Calculated properties

180° domain wall of (100) orientation in Hf0.5Zr0.5O2 in its polar orthorhombic Pca2_1 structure, with the tetragonal pattern kept and the polar layers in register, cations ordered in planes that alternate along c / r²SCAN+rVV10 (remark: not checked against measurements) / theoretical band gap Eg (of a single domain, on the supercell's k-mesh) 4.51 eV / theoretical band gap Eg (with the walls, on the supercell's k-mesh) 4.21 eV / VBM shift relative to a single domain 0.17 eV / conduction-band edge shift relative to a single domain -0.12 eV
t-phase ZrO2 (P42/nmc) with 6.25% Bi (cation-site basis) and 1.56% compensating O vacancies (O-site basis), σ = 0, single SQS configuration, Zr30Bi2O63 / HSE (remark: not checked against measurements; the tetragonal cell is distorted, and is tetragonal only on average) / theoretical band gap Eg (counting any defect levels) 4.58 eV
anatase polymorph of TiO2 with substitution of 2 Ti by Al and 2 O by Cl in every 8 formula units, lowest-energy configuration found, relaxed to zero stress, space group P-1 / LDA (remark: not checked against measurements) / theoretical band gap Eg 2.30 eV
Pca2₁ Hf0.5Zr0.5O2 with 12.5% La on cation sites, compensated by vacancies on 3.12% of O sites, (001) thin film under 0% biaxial strain, one quasirandom Hf14Zr14La4O62 supercell / HSE06 on r²SCAN+rVV10 geometries (remark: not checked against measurements) / theoretical band gap Eg (counting any defect levels) 5.30 eV